Simulation summary

Q: What does BLYP give for WAu5 (Cmmm)?
A: The density of states within about 0.2 eV of the Fermi level is 0.825 states/eV per atom.